DFT results

Crystal & Case & Method & Remark & Harmonic wavenumber (intensity-weighted mean) [cm-1] \\
\hline
hydroxylated (101) face of α-cristobalite SiO2 with 4.9 OH nm⁻² present as single silanols & band of the bend of CH bonded to two C and Ru (mixed with the skeletal bend at CH bonded to two C and Ru; the 6th highest in wavenumber of 6 such; 5 modes per cell) at the reacting site before the step O-Ru(C5H5)(CO)2* + H2O → O-Ru(OH)(CO)2* + CpH (earlier: RuCpEt(CO)2 binds at O-H and loses Et as C2H6), 1.6 nm² cell & rev-vdW-DF2 & such values missed their lab check in r2SCAN+rVV10 & 817 \\